Crystal; Space group; System; Theory; Remark; Result
gaseous MoF3Cl3⁻; -; doublet, anion of: trichlorotrifluoromolybdenum; ωB97X-D3(BJ); -; "maximum Hirshfeld atomic spin population for F 0.07; Hirshfeld spin population on each Cl atom 0.05"
free pair of neutral tungsten and rhenium atoms; -; lowest state identified, atoms colliding head-on, vs. initial relative kinetic energy; scalar-relativistic Hartree-Fock; not checked against measurements; "minimum internuclear distance at a collision energy of 300 eV 0.983 Å; minimum internuclear distance at a collision energy of 1000 eV 0.759 Å; minimum internuclear distance at a collision energy of 3000 eV 0.578 Å"
Hf(NH₂)I₄* dissociation to Hf(NH)I₄* + H* on the HfN(100) surface exposing both Hf and N; -; -; r²SCAN+rVV10//rev-vdW-DF2; "the same calculation in rev-vdW-DF2 missed its lab check; the program warned about an electronic state"; activation barrier relative to the adsorbed reactant 1.33 eV
clean Ru(0001); -; "C atom (bonded to H, 2 C and Hf; one of 5 alike) of intact adsorbed HfCp2Me2, surface coverage 0.99 nm⁻²"; r²SCAN on r²SCAN+rVV10 geometries; "at best metastable, as a reacted form is lower; a charge-transfer final state, so the main line may lie higher"; "Bader charge on core-ionised C, counting the hole's positive charge -1.29 e; Bader electron gain ΔN of the adsorbate in response to core ionization (overestimates the transferred charge) 0.80"
La-doped wurtzite Al₀.₆₇Sc₀.₃₃N with La on 12.5% of cation sites; -; stress-free, single Al₂₆Sc₁₆La₆N₄₈ special quasirandom structure, collective polarization reversal through the hexagonal-BN-like intermediate; HSE06 on r²SCAN+rVV10 geometries; -; calculated band gap (at the transition state) 2.40 eV
strontium titanium trioxide (SrTiO₃); Pm3̄m; cubic perovskite-type, shear loading on the (001)[100] system, other σij = 0; DFT-r2SCAN; in r2SCAN the structure is unstable, or nearly so, even before it's strained; "relative volume change at 21% shear strain 1.3 %; relative volume change at 24.5% shear strain 2.1 %; relative volume change at 28% shear strain 3.2 %; relative volume change at 31.5% shear strain 4.7 %; relative volume change at 35% shear strain 6.6 %"
F dopant at the O site of amorphous Ga-Zn-O with cation ratio Ga:Zn = 1:5; -; -; DFT-HSE06; "a learned potential made the glass; not checked against measurements"; "O vacancy filling energy standard deviation across sites (½F₂ as the source, initial charge 0, final charge +1, Fermi energy at the CBM) 0.21 eV; O vacancy filling energy standard deviation across sites (½F₂ as the source, initial charge +2, final charge +1, Fermi energy at the CBM) 0.51 eV"
gas-phase reaction Ga(OEt) → GaH + MeCHO; -; -; ωB97M-V//PBE0-D3(BJ); "not checked against measurements; the saddle lies below the separated products"; "enthalpy of activation at 298 K (one step) 162.1 kJ mol⁻¹; GTS − G_reactants at 298 K and 1 bar, single step 157 kJ mol⁻¹; GTS − G_reactants at 500 K and 1 bar, single step 153 kJ mol⁻¹; GTS − G_reactants at 700 K and 1 bar, single step 149 kJ mol⁻¹"
Hf₃Au₂Al; Fd3̄m; at the r2SCAN equilibrium geometry; LAK; -; ρ₀λ product (constant mean free path approximation) 27.8 ×10⁻¹⁶ Ω m²
surface reaction HCO_ads → CH_ads + O_ads on single-crystal Ni(111); -; -; optB88-vdW//rev-vdW-DF2; not checked against measurements; energy of reaction with all species adsorbed separately -0.49 eV
cyclo[CH(SiCl2)CHCHCHCH] adsorbed on Ni/Si-terminated NiSi(010) (axes b < a < c); -; -; rev-vdW-DF2; -; "net Bader charge of the adsorbate -1.24 e; adsorption-induced work function change at a coverage of one adsorbate per 1.16 nm² -0.27 eV; highest unscaled harmonic adsorbate frequency ω_max 3093 cm-1"
gas-phase dissociative ionization e⁻ + Si(NMe2)3(OMe) → Si(NMe2)3 + OCH3⁺ (rearranged) + 2 e⁻; -; -; ωB97M-V//ωB97X-D3(BJ); not checked against measurements; 0 K thermochemical limit for the reaction 12.41 eV
reaction Ti(cyclo[CCHCHCHCHCH])* → Ti* + cyclo[CCHCHCHCHCH]* on Al-terminated γ-TiAl(110); -; -; harmonic transition-state theory on optB88-vdW//rev-vdW-DF2; "the same calculation in rev-vdW-DF2 missed its lab check on barriers; no saddle was found on the path"; "200 °C forward rate constant, log10(k/s⁻¹) -3.8; 300 °C forward rate constant, log10(k/s⁻¹) -0.6; 400 °C forward rate constant, log10(k/s⁻¹) 1.7"
6-atom Pt cluster on TiN(111) capped by 1 ML NH occupying the N sites of the following layer; -; unreacted with the surface; DFT-PBEsol; "the same calculation in r2SCAN+rVV10 missed its lab check; a lower flat form between the capping groups may have been missed; a larger cell may hold a lower, longer shape; an idealized termination"; energy of the heaped or upright form less the flat-lying form -1.08 eV
reaction Mo(N(CH3)2)3* → Mo(N(CH3)2)2* + N(CH3)2* on Mo/N-terminated β-Mo2N(001); -; -; optB88-vdW//rev-vdW-DF2; this method puts whole depositions too far uphill; energy of reaction with all species adsorbed separately 0.09 eV
an isolated pair of neutral Rh and In atoms; -; lowest electronic state found; scalar-relativistic r²SCAN; -; "splitting between the two lowest-energy electron configurations found (R = 1.1 Å) 0.41 eV; splitting between the two lowest-energy electron configurations found (R = 1.2 Å) 0.12 eV; splitting between the two lowest-energy electron configurations found (R = 1.3 Å) 0.50 eV; splitting between the two lowest-energy electron configurations found (R = 1.4 Å) 0.86 eV; splitting between the two lowest-energy electron configurations found (R = 1.5 Å) 0.82 eV; splitting between the two lowest-energy electron configurations found (R = 1.6 Å) 0.84 eV"